DFT results

In7GaSe8 (space group Cm)
functional: rVV10
remark: without LO-TO splitting
ω_max(Γ): 234 cm-1

AlNb2V3 (space group R-3m)
functional: WC
remark: doubtful: it includes the strain energy of another functional's geometry
formation energy: -0.13 eV/atom

S3SeTi5 (space group Cm)
functional: DFT (PBEsol)
formation energy: -1.34 eV/atom

MgCd3S4 (space group P-4m2), Se substituting for S (next to 2 Cd and 2 Mg), 1 in 16
functional: DFT-LDA
remark: doubtful: it includes the strain energy of another functional's geometry
substitutional energy: 0.46 eV

F3Ir (space group R-3c), (11-20) slab, 12.4 Å thick film
functional: hybrid DFT (HSE06)
calculated direct gap E_g,dir: 2.165 eV

Cd4ZnTe5 (space group I-4), (100) surface, 5.1 Å film
functional: N12-SX
E_vac − E_CBM: 3.23 eV

Fe3Li4NbO12 (space group P2), neutral Li on the Fe site (site 3 of 3), 40 atoms per supercell
functional: DFT (r2SCAN)
remark: not the ground state
average outward displacement of the defect's nearest neighbors: 0.195 Å
largest displacement magnitude among host-lattice atoms: 0.311 Å

Hf5S6Se4 (space group C2/m), Se-site Sb (site 1 of 2), 1 out of 12
functional: r²SCAN+D3(BJ)-ATM+SOC
remark: doubtful: it includes the strain energy of another functional's geometry
substitutional energy: 3.00 eV